- Na2CeCu2Te4 in C2/m: HSE06 size of the largest magnetic moment inside any cerium atomic sphere 0.92 Bohr magnetons
- tetragonal Sc$_{2}$MgPt$_{3}$ in P4/mmm, no. 123: r²SCAN minimum magnesium–platinum bond distance d$_{min}$ 2.79 Å, minimum scandium–platinum bond distance d$_{min}$ 2.79 Å
- cubic CaAu$_{2}$In in Fm$\bar{3}$m, no. 225: r²SCAN single-crystal elastic constant C11 91.1 GPa, single-crystal elastic constant C12 62.7 GPa, single-crystal elastic constant C44 22.8 GPa
- hexagonal SrP in P$\bar{6}$2m, no. 189: r²SCAN+rVV10 band gap pressure coefficient 11.7 meV/GPa, calculated hydrostatic deformation potential of the gap (dE_g/dlnV) -0.58 eV, bulk modulus B 49.7 GPa
- SrTaO3 in Imma: r²SCAN abs(C$_{Q}$) for Ta 30.8 MHz, highest zero-field quadrupole resonance frequency of the Ta nuclei 6.34 MHz
- orthorhombic ScPtGa in Pnma, no. 62: r²SCAN reflectance dip wavelength 400 nm, R at the reflectance dip 43 %
- orthorhombic SrCaCu in Immm, no. 71: r²SCAN mean Bader charge on strontium atoms 1.08 e, mean Bader charge on calcium atoms 0.67 e, mean Bader charge on copper atoms -1.75 e
- rhombohedral Na$_{4}$Pm$_{3}$SmS$_{8}$ in R$\bar{3}$m, no. 166: r²SCAN average volume per atom 24 Å^3/atom
- orthorhombic Na$_{2}$AuBi in Cmcm, no. 63: r²SCAN+rVV10 m$_{e}$* 0.21 m_e
- Sc2NiSi2 in C2/m: r²SCAN ⟨V$_{Bader}$⟩(Sc) 11.3 Å³, ⟨V$_{Bader}$⟩(Ni) 15.8 Å³, ⟨V$_{Bader}$⟩(Si) 21.1 Å³
- monoclinic CsRh$_{2}$F$_{7}$ in C2/c, no. 15: r²SCAN ⟨V$_{Bader}$⟩(Cs) 31.0 Å³, ⟨V$_{Bader}$⟩(Rh) 12.2 Å³, ⟨V$_{Bader}$⟩(F) 13.2 Å³
- monoclinic SrGe$_{2}$VO$_{7}$ in C2, no. 5: r²SCAN+U 300 K effective density of valence-band states N$_{V}$ 1.9e+21 cm⁻³, spacing between the uppermost valence band and the next one of like spin 0.90 eV, absolute VBM↑–VBM↓ separation 0.98 eV
- FePt2Cu in P4/mmm: r²SCAN modulus of the Fe atomic spin moment with SO coupling 3.48 Bohr magnetons
- B1 InN: r²SCAN single-crystal elastic constant C11 293 GPa, single-crystal elastic constant C12 132 GPa, single-crystal elastic constant C44 135 GPa
- orthorhombic KZnPuS$_{3}$ in Cmcm, no. 63: r²SCAN+rVV10 fully spin-polarised energy range at the top of the valence band 1.75 eV, width of the fully spin-polarized energy window above the CBM 1.14 eV
- triclinic SrH$_{2}$BrF$_{8}$ in P$\bar{1}$, no. 2: r²SCAN shifted to the HSE06 gap long-wavelength refractive index 1.66, ε$_{∞}$ 2.75, real refractive index (589 nm) 1.80, optical birefringence (λ → ∞) 0.151, birefringence at 589 nm 0.226, optical absorption edge at 1 μm⁻¹ (direct transitions only) 2.26 eV
- tetragonal Ni$_{4}$Rh$_{5}$ in I4/mmm, no. 139: r²SCAN magnetic moment per atom 0.8 μ_B/atom
- tetragonal BaCu$_{4}$TiO(PO$_{4}$)$_{4}$ in P4/nmm, no. 129: r²SCAN hole effective mass in the ab plane 15 m_e, hole mass parallel to the c-axis 20 m_e
- monoclinic Th$_{2}$Fe$_{2}$Si$_{2}$C in C2/m, no. 12: r²SCAN magnetic moment per atom 0.0 μ_B/atom
- tetragonal MoPt$_{12}$Cu$_{3}$ in P4/mmm, no. 123: r²SCAN principal EFG component V$_{zz}$ at the Mo site 1.32 ×10²¹ V/m², electric field gradient asymmetry η at the molybdenum nucleus 0.00, abs(C$_{Q}$) for Mo 0.704 MHz, highest zero-field quadrupole resonance frequency of the Mo nuclei 0.211 MHz
- MgHfIrPd in F-43m: r²SCAN interband ε$_{2}$ at 3 eV 9.5, interband ε$_{2}$ at 5 eV 10
- Mg2HfPd3 in P4/mmm: r²SCAN abs(C$_{Q}$) for Hf 211 MHz, highest zero-field quadrupole resonance frequency of the Hf nuclei 45.1 MHz
- CaPtInGa in C2/m: r²SCAN interband ε$_{2}$ at 0.5 eV 50, interband ε$_{2}$ at 0.75 eV 26, interband ε$_{2}$ at 1 eV 25, interband ε$_{2}$ at 1.25 eV 24, interband ε$_{2}$ at 1.5 eV 20, interband ε$_{2}$ at 2 eV 16
- triclinic C$_{18}$H$_{14}$F$_{2}$N$_{2}$Si in P$\bar{1}$, no. 2: r²SCAN+rVV10 convex hull distance ΔE$_{hull}$ 256 meV per atom, E$_{coh}$ per atom 5.25 eV per atom, mass density 1.46 g/cm^3